Computed values

When CdLaCsS₃ (Cmcm, No. 63) is calculated with DFT (PBEsol), the strong-absorption onset (α = 10 μm⁻¹) is 3.225 eV, the optical reflectance for 589 nm light is 19.36 %, the index of refraction n for 589 nm light is 2.571, the k at 589 nm is 0.000, the index of refraction n for 193 nm light is 2.027 and the k at 193 nm is 1.679.